{"formula": "intermetallic Mg4Pd3In", "sg": "P4/mmm", "xc": "SCAN+rVV10", "average DOS within approximately ±0.2 eV of the Fermi level [states/eV per atom]": 0.321}